Computed values

Cu<sub>31</sub>YCa<sub>16</sub>O<sub>64</sub> (P-1) / r2SCAN+U / Debye mean of the sound speeds 3.72 km/s / highest sound speed in any direction 8.31 km/s / lowest sound speed in any direction 2.34 km/s / acoustic impedance of a polycrystal 31.9 MRayl / least lattice thermal conductivity at 300 K by Cahill's model 1.22 W/(m K)